Computed values

We ran GW (G₀W₀@PBE) on silicon(IV) selenide (P-3m1) and found that its calculated bandgap energy is 1.01 eV. When SiSe2 (phase not stated) is measured, the band gap is 2.4 eV. We ran DFT-r2SCAN on beta-hafnium metal (remark: doubtful: the cell is unstable against strain in DFT) and found that its elastic tensor component C11 is 65.80 GPa, its elastic tensor component C12 is 123.6 GPa and its elastic tensor component C44 is 56.93 GPa. We ran DFT-PBEsol on ordered Ta0.5Nb0.5As (Imm2) (+0.5% (001) biaxial strain) and found that its ΔE vs. the undeformed cell is 0.788 meV per atom and its mean in-plane stress σ∥ (positive = tensile) is 1.439 GPa. We ran PET-OMat-S (machine-learned potential) on B4N3P (P3m1) and found that its VRH shear modulus G is 99.76 GPa, its VRH-averaged elastic modulus E is 265.3 GPa, its elastic tensor component C11 is 320.0 GPa, its elastic tensor component C12 is 256.0 GPa, its elastic tensor component C13 is 127.6 GPa and its elastic tensor component C33 is 721.8 GPa. We ran PBE+D3(BJ) on Bi2Te2S (R-3m) (+3.6% (0001) biaxial strain) and found that its softest optical mode frequency at q = 0 (negative if unstable) is 36.84 cm-1. We ran DFT-PBEsol on HfZrTi2S8 (Pm) and found that its conduction-band effective mass is 0.40 m_0. When LaHg2 (P6/mmm) (-1% (0001) biaxial strain) is calculated with DFT-r2SCAN, the electronic density of states near the Fermi level (within about 0.2 eV) is 0.751 states/eV per atom, the average Fermi velocity is 4.944 10⁵ m/s, the ΔE vs. the undeformed cell is 2.259 meV per atom and the mean in-plane stress σ∥ (positive = tensile) is -1.289 GPa. When CdZn5SeTe5 (P3m1) is calculated with r2SCAN+D3(BJ), the calculated bandgap energy is 0.93 eV.